DFT results

compound	symmetry	case	theory	remark	result
rhombohedral ordered Sn0.2Si0.8C	R3m, No. 160	neutral vacant C site (Va_C) (site 5 of 5), 30-atom supercell, referenced to the pure elements	DFT-PBE	-	energy of formation 0.0 eV
triclinic ordered Bi2S1.5Te1.5	P-1, No. 2	neutral Bi on the Te site (Bi_Te) (6-fold site), 30 atoms per supercell	DFT-HSE06	doubtful	net spin magnetisation per cell 0.001 μB; maximum atom-resolved spin moment 0.000 μB